Computed values

- lithium indium chloride LiIn$_4$Cl$_5$ (I4/m): r2SCAN+rVV10 shifted to the HSE06 gap static index of refraction (electronic only) 2.36, ε$_∞$ 5.55, index of refraction at 589 nm 2.59, long-wavelength birefringence 0.045, optical birefringence at 589 nm 0.037, photon energy hν at the 1 per micron onset of direct absorption 2.46 eV
- Ca4BiSbS (Cmcm): r2SCAN shifted to the HSE06 gap + SOC static index of refraction (electronic only) 2.99, ε$_∞$ 8.96, index of refraction at 589 nm 3.62, long-wavelength birefringence 0.191, optical birefringence at 589 nm 0.094, photon energy hν at the 1 per micron onset of direct absorption 1.42 eV
- lead titanium oxide Pb$_3$TiO$_6$ (Cmc2$_1$): r2SCAN shifted to the HSE06 gap static index of refraction (electronic only) 2.36, ε$_∞$ 5.59, index of refraction at 589 nm 2.72, long-wavelength birefringence 0.026, optical birefringence at 589 nm 0.496, photon energy hν at the 1 per micron onset of direct absorption 2.15 eV
- SiP (R3m): r2SCAN+rVV10 shifted to the HSE06 gap static index of refraction (electronic only) 3.00, ε$_∞$ 8.99, index of refraction at 589 nm 3.28, long-wavelength birefringence 0.231, optical birefringence at 589 nm 0.248, photon energy hν at the 1 per micron onset of direct absorption 2.69 eV
- barium beryllium titanium oxide BaBeTiO$_4$ (Cm): r2SCAN shifted to the HSE06 gap static index of refraction (electronic only) 1.81, ε$_∞$ 3.28, index of refraction at 589 nm 1.84, long-wavelength birefringence 0.023, optical birefringence at 589 nm 0.025, ν$_d$ 39
- Sr2CrN3 (P-1): r2SCAN shifted to the HSE06 gap static index of refraction (electronic only) 2.50, ε$_∞$ 6.26, index of refraction at 589 nm 2.90, long-wavelength birefringence 0.427, optical birefringence at 589 nm 0.778, photon energy hν at the 1 per micron onset of direct absorption 2.08 eV
- ZnCrF5 (P21/c): r2SCAN+U shifted to the HSE06 gap static index of refraction (electronic only) 1.54, ε$_∞$ 2.38, index of refraction at 589 nm 1.56, long-wavelength birefringence 0.023, optical birefringence at 589 nm 0.023, ν$_d$ 58
- Cs3RbCd2Cl8 (P-3m1): r2SCAN+rVV10 shifted to the HSE06 gap static index of refraction (electronic only) 1.61, ε$_∞$ 2.60, index of refraction at 589 nm 1.63, long-wavelength birefringence 0.048, optical birefringence at 589 nm 0.052, ν$_d$ 42